Simulation summary

r²SCAN ΔSCF gives a Zn atom (neighbours O at 1.92, 1.92, 2.04 and 2.22 Å; nearest metal Zn at 2.95 Å) in low-density amorphous InGaZnO4 (5.24 g/cm³) (sample 2, generated by quenching, no defect introduced) (remark: not checked against measurements; a learned potential made the glass) a Zn 2p XPS binding energy shift vs. the mean over Zn atoms in the defect-free film of 0.13 eV.